DFT results

TlY3O6 (R-3) by DFT (r2SCAN) → κL along the highest-κ direction at 300 K (r2SCAN, BTE) 7.26 W m⁻¹ K⁻¹
zircon-type YVO4 by DFT (r2SCAN) → κL along the highest-κ direction at 300 K (r2SCAN, BTE) 11.51 W m⁻¹ K⁻¹
AsPO5 (P41212) by DFT (r2SCAN) → κL along the highest-κ direction at 300 K (r2SCAN, BTE) 15.52 W m⁻¹ K⁻¹
CdBeTe2 (I-42d) by DFT (r2SCAN) → κL along the highest-κ direction at 300 K (r2SCAN, BTE) 6.74 W m⁻¹ K⁻¹
Cd2ZnSe3 (Imm2) by r²SCAN+rVV10 → κL along the highest-κ direction at 300 K (r2SCAN, BTE) 5.53 W m⁻¹ K⁻¹
MgHg2S3 (Imm2) by r²SCAN+rVV10 → κL along the highest-κ direction at 300 K (r2SCAN, BTE) 1.61 W m⁻¹ K⁻¹
Li2B2S5 (Cmcm) by DFT (r2SCAN) → κL along the highest-κ direction at 300 K (r2SCAN, BTE) 2.57 W m⁻¹ K⁻¹
La6UO12 (R-3) by DFT (r2SCAN) → κL along the highest-κ direction at 300 K (r2SCAN, BTE) 5.01 W m⁻¹ K⁻¹
Cu6TaNbTe8 (P-4m2) by r²SCAN+rVV10 → κL along the highest-κ direction at 300 K (r2SCAN, BTE) 5.02 W m⁻¹ K⁻¹
CuIn2PS2 (I-4m2) by DFT (r2SCAN) → κL along the highest-κ direction at 300 K (r2SCAN, BTE) 8.73 W m⁻¹ K⁻¹
Sr2La2O5 (C2/c), temperature: 300 by DFT (r2SCAN) → κL along the highest-κ direction at 300 K (r2SCAN, BTE) 4.77 W m⁻¹ K⁻¹, Tr(κL)/3 of the isotopically pure material at 300 K (BTE, r2SCAN functional) 3.04 W m⁻¹ K⁻¹, 4-phonon to total scattering rate ratio for heat-carrying modes (phonon BTE, r2SCAN, 300 K) 10.6 %, Λ50 at 300 K (phonon BTE, r2SCAN) 8.8 nm, κ_lat along the a axis at 300 K from the phonon Boltzmann equation in r2SCAN 4.77 W m⁻¹ K⁻¹, lattice thermal conductivity along the b axis at 300 K (BTE, r2SCAN) 2.48 W m⁻¹ K⁻¹
X2 phase Y2SiO5 by DFT (r2SCAN) → κL along the highest-κ direction at 300 K (r2SCAN, BTE) 3.95 W m⁻¹ K⁻¹, r2SCAN gain in phonon thermal conductivity at 300 K with all elements monoisotopic 0.12 %
Mg2CdZnS4 (Pmn21), temperature: 300 by DFT (r2SCAN) → κL along the highest-κ direction at 300 K (r2SCAN, BTE) 9.73 W m⁻¹ K⁻¹, Tr(κL)/3 of the isotopically pure material at 300 K (BTE, r2SCAN functional) 8.37 W m⁻¹ K⁻¹, 4-phonon to total scattering rate ratio for heat-carrying modes (phonon BTE, r2SCAN, 300 K) 10.3 %, Λ50 at 300 K (phonon BTE, r2SCAN) 172.1 nm, κ_lat along the a axis at 300 K from the phonon Boltzmann equation in r2SCAN 9.73 W m⁻¹ K⁻¹, lattice thermal conductivity along the b axis at 300 K (BTE, r2SCAN) 6.55 W m⁻¹ K⁻¹
brannerite-type MgV2O6, temperature: 300 by DFT (r2SCAN) → κL along the highest-κ direction at 300 K (r2SCAN, BTE) 7.02 W m⁻¹ K⁻¹, Tr(κL)/3 of the isotopically pure material at 300 K (BTE, r2SCAN functional) 5.19 W m⁻¹ K⁻¹, 4-phonon to total scattering rate ratio for heat-carrying modes (phonon BTE, r2SCAN, 300 K) 9.0 %, Λ50 at 300 K (phonon BTE, r2SCAN) 6.4 nm, κ_lat along the a axis at 300 K from the phonon Boltzmann equation in r2SCAN 4.56 W m⁻¹ K⁻¹, lattice thermal conductivity along the b axis at 300 K (BTE, r2SCAN) 7.02 W m⁻¹ K⁻¹
Y2ScN3 (P-3m1) by DFT (r2SCAN) → κL along the highest-κ direction at 300 K (r2SCAN, BTE) 12.13 W m⁻¹ K⁻¹
Cu2ZnGeSeS3 (Cm) by DFT (r2SCAN) → κL along the highest-κ direction at 300 K (r2SCAN, BTE) 7.85 W m⁻¹ K⁻¹
AgCuHgSnS4 (I-4), temperature: 300 by DFT (r2SCAN) (remark: without scattering by electrons) → κL along the highest-κ direction at 300 K (r2SCAN, BTE) 0.80 W m⁻¹ K⁻¹, Tr(κL)/3 of the isotopically pure material at 300 K (BTE, r2SCAN functional) 0.79 W m⁻¹ K⁻¹, κ_lat along the a axis at 300 K from the phonon Boltzmann equation in r2SCAN 0.80 W m⁻¹ K⁻¹, lattice thermal conductivity along the b axis at 300 K (BTE, r2SCAN) 0.80 W m⁻¹ K⁻¹, κph ∥ c (300 K, BTE, r2SCAN) 0.77 W m⁻¹ K⁻¹
Cd5Ga2Se8 (I-4m2) by r²SCAN+rVV10 → κL along the highest-κ direction at 300 K (r2SCAN, BTE) 3.72 W m⁻¹ K⁻¹
WO3 (P21/c) by DFT (r2SCAN) → κL along the highest-κ direction at 300 K (r2SCAN, BTE) 11.19 W m⁻¹ K⁻¹
alpha-PrB3O6 by r²SCAN+rVV10 → κL along the highest-κ direction at 300 K (r2SCAN, BTE) 11.03 W m⁻¹ K⁻¹
Cu2Al2TeSe3 (C2) by DFT (r2SCAN) → κL along the highest-κ direction at 300 K (r2SCAN, BTE) 6.13 W m⁻¹ K⁻¹
CdAlBiTe (R3m) by r²SCAN+rVV10 → κL along the highest-κ direction at 300 K (r2SCAN, BTE) 6.50 W m⁻¹ K⁻¹, ΔκL/κL from natural to isotopically pure composition (r2SCAN+vdW, 300 K) 1.2 %
BiRhTe (Pca21), temperature: 300 by r²SCAN+rVV10 (remark: without scattering by electrons) → κL along the highest-κ direction at 300 K (r2SCAN, BTE) 10.86 W m⁻¹ K⁻¹, Tr(κL)/3 of the isotopically pure material at 300 K (BTE, r2SCAN functional) 10.66 W m⁻¹ K⁻¹, κ_lat along the a axis at 300 K from the phonon Boltzmann equation in r2SCAN 10.53 W m⁻¹ K⁻¹, lattice thermal conductivity along the b axis at 300 K (BTE, r2SCAN) 10.12 W m⁻¹ K⁻¹, κph ∥ c (300 K, BTE, r2SCAN) 10.86 W m⁻¹ K⁻¹
Be2Sn2As3P (C2) by DFT (r2SCAN) → κL along the highest-κ direction at 300 K (r2SCAN, BTE) 24.91 W m⁻¹ K⁻¹